Calculations on tetragonal BiLa4Te3 (I4/mmm) with r²SCAN+rVV10 yield a cell volume per atom of 34.4 Å3/atom.
Calculations on monoclinic BaS3Si (C2/c) with DFT-HSE06 yield a calculated minimum direct energy gap of 3.93 eV and a calculated band gap in the presence of spin-orbit coupling of 3.83 eV.
Calculations on Zr2TeS3 (C2/m) with r²SCAN+rVV10 yield an EFG Vzz (Te) of 7.21 ×10²¹ V/m² and an asymmetry parameter of the electric field gradient at Te of 0.58.
With DFT-r2SCAN, we obtain for hexagonal GaGeYb (P6_3/mmc) a first-neighbor distance r(Ga–Ge) of 2.49 Å, a first-neighbor distance r(Yb–Ga) of 2.94 Å and a first-neighbor distance r(Yb–Ge) of 3.03 Å.